Computed values

An O atom (neighbours Zn at 2.03 Å (which has 4 O), In at 2.14 Å (5 O), In at 2.16 Å (5 O), In at 2.20 Å (6 O)) in amorphous InGaZnO4 (cooled at 3 K/ps) (defect-free, quenched sample 2) was studied in r2SCAN (remark: not checked against measurements; a learned potential made the glass), where its initial-state O 1s binding-energy shift (relative to its element's mean in the defect-free film) equals 0.70 eV.